Simulation summary

1. AgZn2GaTe4 in I-42m, (102) surface: DFT-r2SCAN specific surface energy 0.31 J/m²